Q: What does r²SCAN+rVV10 give for the removal of one surface atom as SrBr2(g) on reconstructed hydroxylated tetragonal SrTiO$_{3}$(001) with SrO termination, μ2-OH bridging two Sr plus lattice OH, after substitution of 5.0 OH/nm² by Br (1.21 nm² supercell) (remark: not checked against measurements; a rebuilt layer, which a real surface needn't reach; an upper bound)?
A: The removal energy at the easiest site found, with any ligands taken from the surface is 3.90 eV.